With HSE06 hybrid DFT, we obtain for SrMoF₆ [P1̄] a calculated band-gap energy of 2.4 eV.
With HSE06 hybrid DFT, we obtain for MgFeGe [Pnma] a calculated band-gap energy of 0.0 eV.
Calculations on Y₄CCl₆ [Pbam] with HSE06 hybrid DFT yield a calculated band-gap energy of 0.0 eV.
With r²SCAN+rVV10, we obtain for AuTeSe [P3m1] a calculated band-gap energy of 0.0 eV.
With r2SCAN meta-GGA, we obtain for Li₃Pb₂US₆ [C2/m] a calculated band-gap energy of 1.4 eV.
With HSE06 hybrid DFT, we obtain for Ba₃Er₂O₅Cl₂ [I4/mmm] (remark: 4f levels left out) a calculated band-gap energy of 5.2 eV.
With r²SCAN+rVV10, we obtain for NaLiPbBr4 [Imma] a calculated band-gap energy of 3.5 eV.
Calculations on TbErAg₂Se₄ [Cmm2] with HSE06 hybrid DFT (remark: 4f levels left out) yield a calculated band-gap energy of 1.8 eV.
Calculations on CuAu₃Ge [P2₁/m] with HSE06 hybrid DFT yield a calculated band-gap energy of 0.0 eV.
Calculations on Sc₂Fe [I4/mmm] with r2SCAN meta-GGA yield a calculated band-gap energy of 0.0 eV.
Calculations on Heusler SmCu₂In with r2SCAN meta-GGA (remark: 4f levels left out) yield a calculated band-gap energy of 0.0 eV.
With HSE06 hybrid DFT, we obtain for pentlandite-type Co₈PdS₈ a calculated band-gap energy of 0.0 eV.
With HSE06 hybrid DFT, we obtain for La2AcPuO8 [P2/m] a calculated band-gap energy of 2.1 eV.
Calculations on BaCaCrF7 [P2/c] with HSE06 hybrid DFT yield a calculated band-gap energy of 5.9 eV.
With HSE06 hybrid DFT, we obtain for BaEr₂ZnO₅ [Pnma] (remark: 4f levels left out) a calculated band-gap energy of 4.7 eV.
Calculations on TlU₂O₆ [Imma] with HSE06 hybrid DFT yield a calculated band-gap energy of 2.9 eV.
With HSE06 hybrid DFT, we obtain for Na₃YSc₂S₆ [C2/m] a calculated band-gap energy of 2.9 eV.
Calculations on C₈H₄ClNO₂ [Pna2₁] with HSE06 hybrid DFT yield a calculated band-gap energy of 2.6 eV.
With r²SCAN+rVV10, we obtain for Ag3HfTe4 [P-43m] a calculated band-gap energy of 0.0 eV.
Calculations on La3Pd4Sn7 [C2/m] with r2SCAN meta-GGA yield a calculated band-gap energy of 0.0 eV.
Calculations on Na₂Mn₂PaSe₆ [C2/m] with r²SCAN+rVV10 yield a calculated band-gap energy of 0.0 eV.
With HSE06 hybrid DFT, we obtain for Mn₆TaO₁₂ [R3̄] a calculated band-gap energy of 0.0 eV.
Calculations on C₁₆H₁₂FeN₆S₄ [P2₁/c] with r²SCAN+rVV10 yield a calculated band-gap energy of 0.0 eV.
Calculations on PbPuV₂O₈ [C2/m] with HSE06 hybrid DFT yield a calculated band-gap energy of 2.8 eV.